DFT results

A Sn substitutional on As (site 3 of 4) in trigonal Al2InAs2Sb (#156) (1 of 12 replaced) was studied in BEEF-vdW (remark: doubtful: it includes the strain energy of another functional's geometry), where its ΔE_sub equals 1.6 eV.
Within GGA-PBEsol, Au substituting for Co (site 5 of 5) in IrCo14Ni (P4/mmm) (1 in 28) is found to have a ΔE_sub of 0.8 eV.
Within LDA, Co substituting for Ge in hexagonal-diamond Ge (P63/mmc) (1 in 48) (remark: doubtful: it includes the strain energy of another functional's geometry) is found to have a ΔE_sub of 1.3 eV.
Within r²SCAN, a Li substitutional on Zn (site 1 of 3) in orthorhombic Ga3InZn4Ca2 (#21) (1 of 12 replaced) is found to have a ΔE_sub of 0.2 eV.
A Sb substitutional on Sn in rhombohedral SnGeSi3 (#166) (1 of 6 replaced) was studied in GGA-PBEsol (remark: doubtful: it relaxed to a cell whose proportions differ from the given one's by over 8%), where its ΔE_sub equals 0.5 eV.
Within GGA-PBEsol, a Pb substitutional on Tl (12-fold site) in monoclinic Tl3AgTe2 (#14) (1 of 12 replaced) is found to have a ΔE_sub of 0.5 eV.
Within AM05, a Sb substitutional on Pb (site 4 of 5) in triclinic SnPb5SSe5 (#1) (1 of 15 replaced) (remark: doubtful: it includes the strain energy of another functional's geometry) is found to have a ΔE_sub of 1.1 eV.
Within HSE, a Cd substitutional on In in tetragonal Al4InAu3Ca2 (#115) (1 of 4 replaced) is found to have a ΔE_sub of 0.2 eV.